* O diffusion along the fcc Rh Σ3[1-10](111) STGB: RPBE (remark: the same calculation in r2SCAN missed its lab check) relative stability of substitutional O (energy above the lowest-energy O state there) 0.13 eV, energy penalty for interstitial occupancy by O relative to its most stable state there 0.00 eV